First-principles data

PET-OMAD-S (machine-learned potential) run on (10-10)-oriented aluminum nitride surface, 5.4 Å thin film finished: surface energy = 2.12 J/m²
MACE-MPA-0 (machine-learned potential) run on (11-20)-oriented Ga3As2Sb surface (space group P3m1), 8.2 Å thin film finished: surface energy = 0.46 J/m²